With r2SCAN+rVV10, we obtain for ordered BiSI0.5Cl0.5 [Pmm2, No. 25] a density of 5.69 g/cm³. With r²SCAN, we obtain for CuCaF5 [C2/c, No. 15] a density of 3.42 g/cm³. Calculations on Ag3PS3 [R3c, No. 161] with r²SCAN yield a density of 5.05 g/cm³. With r2SCAN+rVV10, we obtain for NpCs2At6 [Fm-3m, No. 225] a density of 6.64 g/cm³. With r²SCAN, we obtain for AgPt4Ca2Sb3 [P-4m2, No. 115] a density of 10.1 g/cm³. Calculations on ordered TiFeRuGa0.5Al0.5 [P-4m2, No. 115] with r²SCAN yield a density of 7.85 g/cm³. Calculations on Zn4Yb8Ba5O21 [I4/m, No. 87] with r²SCAN yield a density of 8.46 g/cm³. Calculations on SnCo2Sc5 [I4/mcm, No. 140] with r²SCAN yield a density of 4.68 g/cm³. Calculations on ordered Nb3In0.5Ga0.5 [R-3, No. 148] with r²SCAN yield a density of 8.58 g/cm³. When Zn2P2O7 (α, C2/c) is measured, the density is 4.13 g/cm³ (single crystal, X-ray density, X-ray diffraction). Calculations on β-Zn2P2O7 [C2/m, No. 12] with r²SCAN (remark: elastically unstable) yield a density of 4.28 g/cm³. Experimentally, AgDySe2 (I41md) has a density of 7.29 g/cm³ (tetragonal, AgYbS2 type, X-ray). With r²SCAN, we obtain for AgDySe2 [I4_1md, No. 109] a density of 7.23 g/cm³. Calculations on NH4ZrSnF7 [Pmna, No. 53] with r²SCAN yield a density of 3.78 g/cm³. With r2SCAN+rVV10, we obtain for Mo3Se2S4 [P-6m2, No. 187] a density of 5.44 g/cm³. With r²SCAN, we obtain for argyrodite Cu7PSe6 [P2_13, No. 198] a density of 6.18 g/cm³. With r²SCAN, we obtain for Ba6Sr2Ir [Immm] a density of 3.80 g/cm³. Measurements on CaAl4O7 (monoclinic, C2/c) find a density of 2.9 g/cm³ (theoretical density). With r²SCAN, we obtain for CaAl4O7 [Pmn21] (remark: elastically unstable) a density of 2.71 g/cm³.